First-principles data

| Compound | Case | Theory | Remark | Result |
|---|---|---|---|---|
| C2H4 adsorbed on the chlorine-terminated Si0.5Ge0.5(100) surface with a (2×1) dimer reconstruction and a single Cl on each dimer atom | not dissociated, surface concentration 0.82E14 cm-2 | r2SCAN+rVV10 | one random arrangement of the alloy; at best metastable, as a reacted form is lower in r2SCAN+rVV10 | shortest nonbonded distance from adsorbate H to surface Cl 3.01 Å; largest change in C-H bond length on adsorption 0.001 Å; largest change in C-C bond length on adsorption 0.000 Å |
| HexSH adsorbed on Si(100)-(2×1), with one Cl on each dimer atom | not dissociated, surface concentration 0.85E14 cm-2 | r2SCAN+rVV10 | - | shortest nonbonded distance from adsorbate H to surface Cl 2.80 Å |
| H2S adsorbed on chlorinated monoclinic HfO2(-111), with 2.3 terminal Cl and 6.9 bridging Cl per nm² | coverage 0.76 per nm², intact | r2SCAN+rVV10 | - | shortest nonbonded distance from adsorbate H to surface Cl 2.64 Å; largest change in S-H bond length on adsorption 0.005 Å |
| SiMe4 adsorbed on Ge(100)-(2×1), with one Cl on each dimer atom | coverage 0.78 per nm², intact | r2SCAN+rVV10 | - | shortest nonbonded distance from adsorbate H to surface Cl 2.92 Å |